First-principles data

## Ga3Al2P3Sb2 (space group R3m), substitutional S impurity at the Sb site (next to 4 Ga), 1 in 8
HSE06 results
density of states within about 0.4 eV of the Fermi level: 0.143 states/eV per atom

## Hf2TaMoSi2 (space group Pmc21), (110) surface, 9.7 Å film
PBEsol results
surface energy: 3.1 J/m²